Computed values

cubic Y2O3 in Ia-3, Ca_{Y}-N_{O} complex, lowest-energy structure taken separately for each charge; DFT-r2SCAN (remark: not checked against measurements); charge-state +1 relaxation volume, Fermi level pinned to the valence band edge: 4.0 Å^3; defect relaxation volume in charge state +1 at EF = E_CBM: 8.4 Å^3
(3OH + H2O)/GaN(0001) with one adsorbate on each top-layer Ga, C atom (in C2H6Al; bonded to 3 H and Al; one of 2 alike) of the adsorbed product of the step O-H* + AlMe3 → O-AlMe2* + CH4, adsorbed at a surface density of 0.95 × 10¹⁴ per cm²; r2SCAN ΔSCF on r2SCAN+rVV10 geometries (remark: not checked against measurements; the slab has an unscreened polarization field; the surface is metastable, as it has a lower form; the product may have lower forms); chemical shift of the carbon 1s binding energy relative to carbon bound to 3 H and Al in vapour-phase trimethylaluminium: -1.56 eV; initial-state contribution to the C 1s core-level shift relative to C bonded to 3 H and Al in gas-phase AlMe3: -0.51 eV; final-state part of the C 1s binding-energy shift vs. C bonded to 3 H and Al in gas-phase TMA: -1.05 eV
tetragonal rutile SnO2, Re at the Sn position, ground-state structure at each charge state q; DFT-HSE06 (remark: not checked against measurements); E(+1/0) - E_VBM: 2.50 eV; rate of change with pressure of ET − EV for the (+1/0) level: 14 meV/GPa; pressure dependence of the (+1/0) level depth below EC, d(EC − ET)/dP: 41 meV/GPa
Si, Pt_{Si}-Zn_{Si} complex, charge 0, atom: Si with 1 Pt at 2.35 Å and 3 Si at 2.37 to 2.38 Å, 2.3 Å from the defect; PBEsol ΔSCF on r2SCAN geometries (remark: such values missed their lab check; one k-point can split like atoms by about 0.3 eV; the frozen core may make Si's shifts 10 to 20% too large; less sure, as charge may have moved towards the hole); Si 2p binding energy shift with respect to the pristine bulk: 0.18 eV
hydroxylated α-cristobalite SiO2(101) (single silanols, 4.9 OH/nm²), band of the torsion of OH bonded to Hf (one mode per cell) at the reacting site after the step Hf-O-H* + SiMe3(NMe2) → Hf-O-SiMe3* + HNMe2 (earlier: HfCl4 binds at O-H and loses Cl as HCl, then H2O replaces the grafted group's Cl with OH, releasing HCl (three times)), in-plane cell area of 1.6 nm²; DFT-PBEsol (remark: not checked against measurements; another conformer than in r2SCAN+rVV10; a dipole slope is far from the other methods'; the product may have lower forms; less sure, as it couples to atoms that were held; rough, from few k-points); infrared intensity per cell, sum of the two in-plane polarizations: 35 km/mol
intermediate in the aqueous oxidation of the Ge-Ge bond of Ge(OH)3-GeH3 (a cluster model of germanium) by H2O2 with NH3, 3 further explicit waters, etchant at 1 mol/L, its parts already together, multistep oxidation; at this point: adduct; ωB97M-V/SMD//B3LYP-D4; Ge-Ge Wiberg bond order (bond to the leaving group): 0.88; IAO-derived charge of the germanium center: 1.33 e; q_IAO(leaving Ge): 0.22 e
Br-substituted β-Si3N4(10-10) (4.5 N nm⁻² removed from the bare surface, 3 Br added per N removed), surface area of 1.32 nm² per cell; HSE06//r2SCAN+rVV10 (remark: a rebuilt layer, which a real surface needn't reach); ΔE_vac vs. the unmodified surface (referenced to the potential deep in the slab): -0.07 eV
gaseous SbCl2(NEtMe), name: dichloro(ethylmethylamido)antimony; ωB97X-D3(BJ); Hirshfeld charge of the antimony atom: 0.47 e; lowest Cl Hirshfeld atomic charge: -0.21 e; most positive Cl net atomic charge by Hirshfeld partitioning: -0.18 e; net Hirshfeld charge on the ethylmethylamide ligand: -0.07 e
bixbyite In2O3, Si_{In}-Ti_{In} complex, charge +2, C1 symmetry, local vibrational mode: the 2nd highest of 5 found about its light atoms, mainly a stretch of O-Si; DFT-r2SCAN (remark: its lab check passed, but had no case like this); harmonic vibrational frequency: 779 1/cm; harmonic frequency with the defect's ²⁸Si replaced by ³⁰Si: 771 1/cm; ω_harm (¹⁶O→¹⁸O, one O at 1.69 Å from defect Si): 759 1/cm
Hf(NMe2)4 adsorbed on bare rutile GeO2(110), adsorbed without dissociation, 0.93/nm²; HSE06-D3//r2SCAN+rVV10 (remark: not checked against measurements; depends on the slab's thickness; at best metastable, as a reacted form is lower in r2SCAN+rVV10); energy of adsorption, negative when adsorption is favorable: -2.20 eV
gas-phase protonolysis Zr(N(CH3)2)4 + HCOOH → Zr(N(CH3)2)3(HCOO) + HN(CH3)2; PW6B95-D3(BJ)//ωB97X-D3(BJ) (remark: the same calculation in ωB97M-V missed its lab check on transition metals' reaction enthalpies); H(products) − H(reactants) at 298 K: -109.2 kJ/mol
zircon (ZrSiO4), P_{Si}, overall spin moment 1 μB when the defect charge is 0, 0 μB when it is -1, metastable arrangement when it is 0; DFT-HSE06 (remark: one charge is never the lowest (negative U); it has rearranged away from the named sites); ΔQ (0/-1): 7.24 amu^½ Å; largest atom displacement on changing charge state, 0/-1: 0.99 angstrom
InGaZnO4 in P2/m, Hf_{In}-V_{Ga} complex, cation-ordered structure, In site coordinated by 6 O, average distance 2.19 Å, total magnetic moment 1 μB for q = +1 and 2 μB for q = 0, metastable configuration for q = +1; DD-r2SCAN (remark: may be a broken-symmetry spin state; one charge is never the lowest (negative U); the carrier changes its orbital on the way; such barriers missed their lab check, and real ones can be far lower); activation barrier for capture of a hole at charge 0, Marcus model: 0.00 eV
hydroxylated monoclinic HfO2(001), with 7.6 bridging OH per nm², Hf atom (in C4H12HfN2; bonded to 2 N, and to 3 O of the surface) of the adsorbed product of the step O-H* + O-Hf(NMe2)3* → (O)2Hf(NMe2)2* + HNMe2 (earlier: Hf(NMe2)4 binds at O-H and loses NMe2 as HNMe2), coverage 0.95 per nm²; r2SCAN+rVV10 (remark: the product may have lower forms); distance from Hf to its nearest bonded N neighbour: 2.04 angstrom; longest Hf–N bond: 2.20 angstrom; shortest Hf(adsorbate)–O(surface) bond length: 2.00 angstrom; longest Hf–O(surf) bond length: 2.03 angstrom; z − z(top heavy atom of the adsorbate-free surface): 0.9 angstrom
a free-standing (101) film of 6 cation layers cut from anatase (I41/amd) TiO2, 2×1 cell, bare, doped with 1 Ge for Ti per 39 Å² cell, dopants in the second cation layer; r2SCAN+rVV10 (remark: this method missed its lab check); segregation energy of germanium relative to the middle of the film, negative if favourable: -0.028 eV per Ge
Ag:Hf0.5Zr0.5O2 in the antipolar Pbca phase, 6.25 cation% Ag, with compensating V_O on 4.69% of O sites, fully relaxed, single Hf15Zr15Ag2O61 SQS; DFT-PBEsol (remark: not checked against measurements); energy relative to the polar orthorhombic Pca2_1 phase: -9.8 meV per formula unit
amorphous phase of In-Ga-Zn-O with 2:3:1 cation stoichiometry, O atom (bonded to 2 Ga and 1 Zn; 3.03 Å from the defect) at an O vacancy with one H 6.0 Å away (charge -1; as H on metal; the missing O was bonded to 1 In and 2 Ga; the metals nearest to the vacant site are In at 2.0 Å, Zn at 2.3 Å, Ga at 2.5 Å, Ga at 3.0 Å and In at 3.1 Å); HSE06 on r2SCAN geometries (remark: such values missed their lab check; a learned potential made the glass; it may ionize in a larger cell; metals trap two of the electrons, and in HSE06 such forms are almost never as stable as charge +1); ¹⁷O QCC (C_Q): 4.89 MHz
reaction cyclo[CH2CHCHCHCHCH]* → C6H6* + H* on Al/Ru-terminated RuAl(110); optB88-vdW//rev-vdW-DF2 (remark: not checked against measurements); reaction energy relative to isolated adsorbed species, without coadsorbate interactions: -0.39 eV
cyclo[CH(SiI2)CHCHCHCH]* dissociating to (Cp)* + SiI2* on the silicon/titanium-terminated C54-TiSi2(131) surface (axes a < b < c); rev-vdW-DF2 (remark: this method missed its lab check); activation energy from the adsorbed reactant: 0.70 eV
near-interface V_Si in a SiO2/Si0.75Ge0.25(001) stack (Si0.75Ge0.25 strained to Si), 5.0 angstroms inside the Si0.75Ge0.25 from interface 1, at a site with 1 Ge and 3 Si bonds; TASK (remark: one site in one model; a nearby site is lower; a lower state of another sort isn't counted; not converged with the cell's size; the same calculation in HSE06 missed its lab check); effective correlation energy U for defect charge q = 0: 0.26 eV; effective correlation energy U for defect charge q = -1: 0.47 eV
amorphous phase of In-Ga-Zn-O with 4:1:1 cation stoichiometry, O atom (bonded to 1 In and 2 Ga at 1.83 to 2.12 Å), undefected host, quenched structure no. 5; r2SCAN with semicore states (remark: such values missed their lab check; a learned potential made the glass); ¹⁷O QCC (C_Q): 3.89 MHz
amorphous phase of In-Ga-Zn-O with 1:2:1 cation stoichiometry, O atom (bonded to 2 In and 2 Zn; 2.86 Å from the defect) at an O vacancy (charge 0; the missing O was bonded to 1 In and 2 Ga; nearest metals Ga at 1.5 Å, Ga at 1.6 Å, In at 2.3 Å, Zn at 2.9 Å and Zn at 2.9 Å); HSE06 on r2SCAN geometries (remark: such values missed their lab check; a learned potential made the glass; the sign means little, as η is near 1); ¹⁷O QCC (C_Q): -2.16 MHz
Si0.5Ge0.5(100)-(2×1), with one H on each dimer atom, B atom (in BCl2; bonded to 2 Cl, and to Si of the surface) of the adsorbed product of the step Si-H* + BCl3 → Si-BCl2* + HCl, coverage 0.82 per nm²; PBEsol ΔSCF on r2SCAN+rVV10 geometries (remark: its lab check passed, but had no case like this; one random arrangement of the alloy; the product may have lower forms; less sure, as electrons probably drifted into a level that the hole pulls down); B 1s BE (vs. E_vac of the adsorbate-free surface, one-point calibration to experiment): 195.77 eV
gallium zinc oxide (amorphous, 2 Ga per 1 Zn), O atom (of a hydroxyl; neighbours Ga at 1.90 Å (which has 4 O), Zn at 1.98 Å (4 O), Zn at 2.46 Å (3 O); H at 0.987 Å; 0.99 Å from the defect) at interstitial H (charge -1; as a hydroxyl; nearest metals Ga at 2.4 Å, Zn at 2.5 Å, Zn at 2.6 Å, Zn at 2.6 Å and Ga at 2.7 Å); LAK ΔSCF on r2SCAN geometries (remark: a learned potential made the glass; metals trap two of the electrons; includes a lasting rearrangement of the glass; without the cell's charged background, about 0.2 eV higher per unit of positive charge); O 1s core-level shift (CLS) from the mean O binding energy in the pristine film: 1.47 eV
amorphous Ga-Zn oxide (Ga:Zn = 1:5), 78 O atoms, defect-free, quenched sample 3; r2SCAN with semicore states (remark: such values missed their lab check; a learned potential made the glass); avg. ¹⁷O QCC magnitude (C_Q, all sites): 2.94 MHz; mean absolute ¹⁷O C_Q of the 16 OM3 sites (M = metal): 4.58 MHz; mean absolute ¹⁷O C_Q of the 60 OM4 sites (M = metal): 2.51 MHz
clean m-ZrO2(-111), surface Zr atom (bonded to 6 O, and to C of the adsorbate; 0.9 Å below the adsorbate-free surface's top heavy atom) beside intact adsorbed AlMe2Cl, adsorbed at a surface density of 0.75 × 10¹⁴ per cm²; HSE06 ΔSCF on r2SCAN+rVV10 geometries (remark: its lab check passed, but had no case like this; less sure for a transition metal in a compound); Zr 3d5/2 binding energy shift relative to the substrate peak: 0.18 eV
indium gallium oxide (amorphous, 1 In per 2 Ga), O atom (bonded to 3 Ga at 1.86 to 1.97 Å), undefected host, quenched structure no. 3; r2SCAN with semicore states (remark: such values missed their lab check; a learned potential made the glass); ¹⁷O QCC (C_Q): 6.14 MHz
bare Mo(110), band of the C-C stretch of CH bonded to two C and Co (mixed with the bend of CH bonded to two C and Co; the higher in wavenumber of 2 such; 2 modes per cell) at the reacting site after the step CoCp(CO)2 → Co(C5H5)(CO)* + CO*, 1.1 nm² cell; rev-vdW-DF2 (remark: not checked against measurements; the product may have lower forms); per-cell infrared absorption intensity for light polarized normal to the surface: 0.6 km/mol
O-vacancy defect in an a-Sn-Zn-O film composition of Sn:Zn = 1:2 (atomic), averaged over sites; HSE06 (relaxed in HSE06) + transition-state theory with r2SCAN prefactors (remark: a learned potential made the glass; not checked against measurements); log10(rate/s⁻¹) at T = 100 °C, vacancy migration by the lowest-barrier single hop, charge +2: 6.0; log10(rate/s⁻¹) at T = 250 °C, vacancy migration by the lowest-barrier single hop, charge +2: 8.0; log10(rate/s⁻¹) at T = 400 °C, vacancy migration by the lowest-barrier single hop, charge +2: 9.1
polar o-phase (Pca21) HfO2 (100) film with 6 layers of metal ions and vacuum on both sides, polar axis c, 1×2 cell, bare, doped with 1 Y for Hf and 1 interstitial H per 51 Å² cell, dopants in the middle layers; r2SCAN+rVV10 (remark: not checked against measurements; the doped film is only metastable); Y solution energy with bixbyite Y2O3 and H2O as sources and monoclinic HfO2 as sink: 0.218 eV per Y; abs. change in face-to-face E_vac offset (doped vs. undoped): 0.24 eV
RhAl in Pm-3m, random distribution of F on the Rh sublattice, defect-to-lattice-site ratio 11.8:100, corresponding to 24% of the rhodium positions; r2SCAN on PBEsol geometries (remark: the lattice partly rebuilt itself on relaxing); density of states at the Fermi level: 0.23 states/(eV atom)
Ga7AlAs8 in F-43m, interstitial W, an ordered alloy; DD-RSH-CAM (remark: a lower state may be missing; a further charge may be stable; a charge may not be stable; this method missed its lab check); most positive stable charge: 3 e